1. VIr3 (space group Pm-3m), at 2 GPa: HSE06 (remark: doubtful: the k-mesh, or the interpolation on it, may be too coarse) shear modulus (Hill average) 248.4 GPa, Young's modulus (Hill average) 611.3 GPa, elastic constant C11 616.1 GPa, elastic constant C12 258.8 GPa
2. cadmium zirconium nitride (CdZrN2) (space group I41/amd): PBEsol shear modulus (Hill average) 84.29 GPa, Young's modulus (Hill average) 219.1 GPa, elastic constant C12 168.3 GPa, elastic constant C13 134.8 GPa, elastic constant C33 189.6 GPa